First-principles data

Compound	Space group	Case	Theory	Remark	Surface energy per unit area [J/m2]
(100) MnCo5Ga2 surface	No. 123	-	r2SCAN	-	2.11
KLuZnSe3	Cmcm	(010) surface	r2SCAN	-	0.26
(-111) Ti7W(CO3)16 surface	No. 2	-	r2SCAN	may be polar	0.52
(31-1) Ta18CdGe11 surface	No. 5	-	r2SCAN	-	1.77
Mn2VGa	Fm-3m	(100) surface	r2SCAN	-	1.77
(201) ε-cobalt monosilicide surface	-	non-spin-polarized	PBEsol	-	2.39
(010) Hg8Zn3RuTe12 surface	No. 1	-	r²SCAN+rVV10	-	0.38
Nb3Al (triniobium aluminide)	No. 194	(10-10) face	r2SCAN	-	1.75
(100) MgCuAg2 surface	No. 139	-	r2SCAN	-	1.10
(01-12) Sc8C5 surface	No. 166	-	r²SCAN+rVV10	-	1.35
(102) LaAgSb2 surface	No. 129	-	r²SCAN+rVV10	-	0.91
(0001) K2Pb2Ge2O7 surface	No. 147	-	r2SCAN	-	0.28